DFT results

compound & space group & system & theory & ¹⁴N HFC principal value A_ii (lowest in magnitude) [MHz] & intermediate-magnitude principal value of the ¹⁴N hyperfine tensor [MHz] & A(¹⁴N) principal value (largest in magnitude) [MHz] & core contribution to A_iso(¹⁴N) [MHz] \\
\hline
β-silicon nitride & - & C_N defect, charge 0, spin 1/2, on the N site with 3 Si at a mean 1.73 Å, about C3h symmetry, nucleus: N with 3 Si at 1.73 Å, 2.85 Å from the atom with the most spin, mean of 3 alike & HSE06 & -0.80 & -0.87 & -1.10 & 0.04 \\
wurtzite aluminum nitride & - & Ge_N defect, charge +2, spin 3/2, about C3v symmetry, nucleus: N with 4 Al at 1.86 to 1.90 Å, 2.96 Å from the atom with the most spin, mean of 3 alike & HSE06 & 4.03 & 4.05 & 9.33 & -1.63 \\
Si2N2O & Cmc21 & vacancy of O next to a vacancy of O, charge -1, spin 1/2, about Cs symmetry, nucleus: N with 3 Si at 1.72 to 1.80 Å, 4.36 Å from the atom with the most spin, mean of 2 alike & HSE06 & 16.6 & 16.7 & 19.3 & -0.51 \\